Computed values

Task: estimate the PBE0 result for AlCs2F5 (P4/mmm).
Answer: ΔEf -3.4 eV/atom

Task: estimate the r2SCAN+rVV10 result for ClHMnO (P63mc).
Answer: net magnetization 0.0 μB per atom

Q: What does r²SCAN give for CoCuLu2O6 (P21/c)?
A: The net magnetization is 0.2 μB per atom.

Task: estimate the r2SCAN+rVV10 result for Ba3Se5Zr (P63/mcm) (remark: the magnetic order is undecided).
Answer: net magnetization 0.0 μB per atom

Task: estimate the r2SCAN+rVV10 result for Li2Mg4MnNiO8 (I4/mmm).
Answer: crystal density 4.26 g cm⁻³, E_hull (compound itself excluded from the hull) 110 meV per atom and atomisation energy per atom 5.03 eV/atom

Task: estimate the r²SCAN result for Co2HfP2 (Pnma).
Answer: net magnetization 0.3 μB per atom

Task: estimate the GGA-PBE result for CeCuGe (P63/mmc).
Answer: ΔEf -0.6 eV/atom

Q: What does r2SCAN+U give for BaFeAlO4 (C2)?
A: The computed VBM–CBM gap is 3.6 eV.

Task: estimate the r2SCAN+U result for MnO6Ta3 (Immm).
Answer: crystal density 9.86 g cm⁻³, E_hull (compound itself excluded from the hull) 18 meV per atom and electronic density of states at the Fermi level N(EF) 0.26 per eV per atom

Task: estimate the GGA-PBE result for Fe3Ge2Mn2 (R3m).
Answer: maximum local magnetic moment 2.53 μ_B, spontaneous magnetization 0.02 T, magnitude of the spin polarization at the Fermi level 17 % and FM stabilisation energy against the most favourable competing order -6 meV per magnetic atom

Task: estimate the r2SCAN+rVV10 result for double perovskite Ba2InO6Ta.
Answer: ΔEf -3.1 eV/atom

Task: estimate the r2SCAN+rVV10 result for AgF6Ir (R-3).
Answer: average volume per atom 14 A^3/atom

Q: What does r2SCANh give for Ba3Li4N6Ti2 (P21/c)?
A: The computed direct band gap is 2.25 eV, the crystal density is 4.60 g cm⁻³ and the E_hull (compound itself excluded from the hull) is 75 meV per atom.

Q: What does HSE06 give for Cs2Se10Sn4Sr (P1)?
A: The computed direct band gap is 2.21 eV.

Q: What does r²SCAN give for K2PdF4 (P4/mmm)?
A: The crystal density is 3.40 g cm⁻³, the E_hull (compound itself excluded from the hull) is -36 meV per atom and the atomisation energy per atom is 3.72 eV/atom.

Q: What does r²SCAN give for TiSeBr (Pm)?
A: The maximum local magnetic moment is 0.89 μ_B and the magnitude of the spin polarization at the Fermi level is 100 %.

Q: What does r2SCAN+U give for CrIrO4 (Cmmm) (remark: the magnetic order is undecided)?
A: The net magnetization is 0.3 μB per atom.

Task: estimate the r²SCAN result for FeK2O3 (P21/c).
Answer: maximum local magnetic moment 2.86 μ_B, spontaneous magnetization 0.00 T and FM stabilisation energy against the most favourable competing order -89 meV per magnetic atom

Q: What does G0W0 with the Bethe-Salpeter equation (from r2SCAN) give for Cs2SiF6 (P63mc)?
A: The computed optical bandgap at the G0W0/BSE level is 10.61 eV, the lowest direct excitonic transition energy from G₀W₀ and the Bethe–Salpeter equation is 10.61 eV and the computed exciton binding energy included in the optical gap is 1.42 eV.

Q: What does r2SCAN+rVV10 give for ClCsK (P4/nmm)?
A: The ΔEf is -1.4 eV/atom.

Task: estimate the r²SCAN result for Pt5AlP (P4/mmm).
Answer: crystal density 16.39 g cm⁻³, E_hull (compound itself excluded from the hull) -31 meV per atom, atomisation energy per atom 5.72 eV/atom and electronic density of states at the Fermi level N(EF) 0.12 per eV per atom

Q: What does GGA-PBE give for BeN2U (I-42d)?
A: The average volume per atom is 11 A^3/atom.

Task: estimate the r²SCAN result for GeHNi3 (Pm-3m).
Answer: average volume per atom 9 A^3/atom

Task: estimate the r²SCAN result for BaPd5Pb3 (Cmcm).
Answer: net magnetization 0.0 μB per atom